When a 4-atom Sb cluster on bare β-Si3N4(0001) (without surface reaction) is calculated with HSE06+D3(BJ)//r2SCAN+rVV10 (remark: the same calculation in r2SCAN+rVV10 missed its lab check; the surface is metastable, as it has a lower form; the flat form isn't level), the E_upright/heaped − E_flat is -1.86 eV.
When Ru_n (n = 5) on an α-cristobalite SiO2(101) slab carrying 4.9 surface NH2 groups/nm² (without surface reaction) is calculated with PBEsol (remark: the same calculation in r2SCAN+rVV10 missed its lab check; may include a change of the surface itself; an atom lies within the surface; the surface is metastable, as it has a lower form; the flat form isn't level), the E_upright/heaped − E_flat is -2.39 eV.